crystal	space group	case	theory	frequency of the lowest Γ-point optical mode (negative values denote imaginary frequencies) [1/cm]
WNi2	Immm	biaxial ε∥ = -1%, (001) plane	SevenNet-0 (machine-learned potential)	139.6
ScIrGa2	Cmcm	-3% uniaxial strain parallel to [010]	r2SCAN	76.54